Computed values

| Formula | Functional | Remark | d_TS(N-H), breaking bond [Å] | Forming N-H bond distance at the TS [Å] | Magnitude of the TS imaginary frequency with the slab atoms held fixed [cm⁻¹] | q_Bader(ads) at the TS [e] | ZPE(TS) − ZPE(reactant state) [eV] |
|---|---|---|---|---|---|---|---|
| reaction Hf(N(CH3)2)2(NH3)(Cp)* → Hf(HN(CH3)2)(N(CH3)2)(NH2)(Cp)* on Hf/N-terminated HfN(100) | rev-vdW-DF2 | a much lower path may exist; further bonds break past the saddle | 1.19 | 1.45 | 693 | -0.71 | -0.12 |